Calculated properties

With LDA, we obtain for the (100) surface of ZrCoCu2 (I4/mmm) (7.2 Å film) an electronic density of states near the Fermi level (within about 0.2 eV) of 0.752 states/eV per atom.